Simulation summary

| formula | space group | case | theory | remark | result |
|---|---|---|---|---|---|
| InGaZnO4 (R3m) with F on 6.25% of the O sites (3.1×10²¹ cm⁻³) | - | crystal with Ga and Zn in separate layers, periodic array of neutral dopants, site beside 1 Ga and 3 Zn, at the undoped r2SCAN lattice, site symmetry 3m, no spin-orbit coupling | HSE06 on r2SCAN geometries | not checked against measurements; another form is close in energy, and other methods may prefer it | ΔE on doping of the lowest split VBM level -0.897 eV; VBM spectral weight (lowest split component) 15 %; doping-induced shift of the second-lowest sublevel of the split valence band edge -0.270 eV; Bloch spectral weight of the second level of the split VBM in order of increasing energy 58 % |
| iridium monosilicide (IrSi) | Pnma, no. 62 | exchange of a host Ir atom with a neighboring Ir vacancy, jump vector (0, -0.5, -0.41) in fractional coordinates, jump length 3.04 Å | RPBE | not checked against measurements; the crystal distorts easily, so it may depend on the cell; may depend on the cell's size | saddle-point energy relative to the initial state 2.18 eV |
| beta-gallium(III) oxide | C2/m, no. 12 | O(i)-O(i), charge -1, spin 1/2, about Ci symmetry, nucleus: Ga with 4 O at 1.84 to 1.88 Å, 2.48 Å from the atom with the most spin, mean of 2 alike | PBEsol on HSE06 geometries | this charge is never the stable one; the isotropic part lacks core polarization | Fermi contact term for ⁶⁹Ga -5.88 MHz; axial hyperfine coupling constant b of ⁶⁹Ga (with A∥ = a + 2b) 0.96 MHz |
| the aqueous cleavage of the Ga-N bond of Ga(OH)2(H2O)-NH2 (a cluster model of GaN) by HCl | - | 3 further explicit waters, etchant at 1 mol/L, its parts already together, a path on which the metal first binds the new group | PBE0-D3(BJ)/SMD//B3LYP-D4 | this method missed its lab check; the metal has fewer neighbors than in many solids, so may react far more easily than its film; the metal may hold too few waters; ωB97M-V's barriers on metals are below measured ones | Gibbs free energy barrier at 25 °C (largest rise from the reactants or any preceding minimum) 42.9 kJ mol⁻¹; log10 of the pseudo-first-order Eyring rate constant per bond in s⁻¹ at 25 °C and 1 mol/L preassociated etchant 5.3 |